First-principles data

PET-OMat-S (machine-learned potential) predicts that monoclinic Cd4Hg3Te8Zn (C2) has a transverse speed of sound in a polycrystal of 1.506 km/s and an elastic Debye temperature of 152.6 K.

PET-OMAD-S (machine-learned potential) predicts that triclinic GeMg4N8Si2Sn (P1) has a transverse speed of sound in a polycrystal of 4.554 km/s and an elastic Debye temperature of 664.0 K.